DFT results

Q: What does r2SCAN-D4/SMD//B3LYP-D4 give for H3PO4-assisted hydrolysis of the Si–N bond in the silicon nitride cluster model Si(NH2)(OH)2-NH2 in aqueous solution (associative pathway, 3 additional explicit waters, etchant concentration 1 mol/L) (remark: this method missed its lab check)?
A: The reactant-complex free energy at 25 °C, referenced to the free reactants is -22.9 kJ mol⁻¹, the first transition-state free energy referenced to the reactants at infinite separation (silicon–oxygen bond formation, 25 °C) is -5.8 kJ mol⁻¹, the free energy of intermediate 1 (adduct) at 25 °C with respect to the separated reactants is -22.0 kJ mol⁻¹, the Gibbs free energy of the second transition state (H transfer) relative to the separated reactants at 25 °C is -22.4 kJ mol⁻¹, the second-intermediate free energy referenced to the free reactants (adduct, 25 °C) is -26.4 kJ mol⁻¹ and the free energy at 25 °C of the third activated complex (2 hydrogen transfers) with the separated reactants taken as zero is -23.5 kJ mol⁻¹.

Task: estimate the CCSD(T)//ωB97X-D3(BJ) result for the gas-phase electron-impact dissociative ionization e + GaO(OH) → GaO⁺ + OH + 2e (remark: not checked against measurements).
Answer: reaction threshold energy from thermochemistry at 0 K 13.89 eV

Q: What does transition-state theory with Eckart tunneling on ωB97M-V//ωB97X-D3(BJ) give for the gas-phase reaction WCl5 + cyclo[OSiH2OSiH2] → W(OSiH2OSiH2Cl)Cl4 (second reactant: a molecular model of a siloxane ring of two Si; surface modeled: silica) (remark: not checked against measurements; overstated, as the saddle lies below the reactants; strong spin-orbit coupling is left out)?
A: The log₁₀[k∞(100 °C)/(cm³ molec⁻¹ s⁻¹)] is -9.6, the log₁₀[k∞(200 °C)/(cm³ molec⁻¹ s⁻¹)] is -9.6, the log₁₀[k∞(300 °C)/(cm³ molec⁻¹ s⁻¹)] is -9.9 and the log₁₀[k∞(400 °C)/(cm³ molec⁻¹ s⁻¹)] is -10.4.

Task: estimate the ωB97M-V//ωB97X-D3(BJ) result for the splitting of FeH(CO)3⁺ in vacuum into neutral FeH(CO)2 and the CO cation (remark: not checked against measurements; far from the other functionals; a ground state's spin is unsure).
Answer: ΔE of dissociation at 0 K 8.07 eV